First-principles data

Crystal & Space group & Functional & Calculated minimum direct band gap [eV] \\
\hline
ordered InAs0.2Sb0.8 & #82 & hybrid DFT (HSE06) & 0.269 \\